Computed values

Compound; Case; Functional; Remark; Result
Al(N(CH3)2)(EtCp) adsorbed on Al/Ru-terminated RuAl(110); -; rev-vdW-DF2; "an adsorbate's ring lies on the surface, and has nearly left its metal; some starts fell apart, so it may be short-lived"; "Al-N bond length within the adsorbate 1.90 Å; C-N bond length within the adsorbate 1.47 Å"
Al(dmap) adsorbed on Al/Ni-terminated NiAl(110) precovered with 3.2 Al(CH3) per nm²; 0.94 nm² cell, dmap: 1-dimethylamino-2-propoxide; rev-vdW-DF2; -; "Al-N bond length within the adsorbate 2.10 Å; longest C-N bond length within the adsorbate 1.50 Å"
Al(C2H5)(dmap) adsorbed on Al-terminated Ni2Al3(10-11); dmap: 1-dimethylamino-2-propoxide; rev-vdW-DF2; -; "Al-N bond length within the adsorbate 2.10 Å; longest C-N bond length within the adsorbate 1.49 Å"